monoclinic MoCrO$_{6}$ (space group Pm); PBE+D3(BJ); lattice constant a: 4.291 Å; lattice constant b: 6.143 Å; lattice constant c: 4.954 Å; density: 3.393 g/cm³; mean distance to the nearest neighbour: 1.667 Å; β of the conventional cell: 113.9 °
monoclinic Pb$_{4}$SSe$_{2}$Te (space group C2/m), -1% uniaxial strain parallel to [010]; GGA-PBEsol; lattice constant a: 14.48 Å; lattice constant b: 4.296 Å; lattice constant c: 7.514 Å; density: 8.274 g/cm³; mean distance to the nearest neighbour: 3.028 Å; shortest distance from Se to its first shell of neighbours: 3.044 Å
monoclinic ordered Sn$_{0.5}$Si$_{0.5}$O$_{2}$ (space group P2$_{1}$), (010)-plane biaxial strain: -0.5%; GGA-PBEsol; lattice constant a: 5.303 Å; lattice constant b: 4.243 Å; lattice constant c: 7.768 Å; density: 4.005 g/cm³; mean distance to the nearest neighbour: 1.744 Å; shortest distance from Si to its first shell of neighbours: 1.624 Å
tetragonal ordered WGe$_{0.5}$Si$_{1.5}$ (space group I4$_{1}$md), +1% uniaxial strain parallel to [001]; r²SCAN; lattice constant a: 4.579 Å; lattice constant c: 15.94 Å; density: 10.43 g/cm³; mean distance to the nearest neighbour: 2.613 Å; shortest distance from Si to its first shell of neighbours: 2.590 Å; longest distance from Si to its first shell of neighbours: 2.708 Å
Ti2HfMoC4 (space group P2/m), +3.6% uniaxial strain along [001]; GGA-PBE; lattice constant a: 5.375 Å; lattice constant b: 3.103 Å; lattice constant c: 5.611 Å; density: 7.895 g/cm³; mean distance to the nearest neighbour: 2.201 Å; shortest distance from Mo to its first shell of neighbours: 2.210 Å
orthorhombic ordered Hf$_{0.75}$Zr$_{0.25}$N (space group Cmmm), (001)-plane biaxial strain: -1%; GGA-PBE; lattice constant a: 6.377 Å; lattice constant b: 9.008 Å; lattice constant c: 3.239 Å; density: 12.19 g/cm³; mean distance to the nearest neighbour: 2.241 Å; shortest distance from N to its first shell of neighbours: 2.221 Å
cubic Ni$_{7}$Au$_{6}$Ge$_{2}$ (space group Fd-3m); GGA-PBE; lattice constant a: 12.06 Å
monoclinic magnesium metagermanate (MgGeO$_{3}$) (space group C2/m), +0.75% uniaxial strain parallel to [100]; GGA-PBE; lattice constant a: 12.97 Å; lattice constant b: 3.062 Å; lattice constant c: 5.836 Å; density: 4.238 g/cm³; mean distance to the nearest neighbour: 1.820 Å; shortest distance from Ge to its first shell of neighbours: 1.733 Å [lab value: unstrained MgGeO3 (ilmenite, R-3): density 4.97 g/cm³]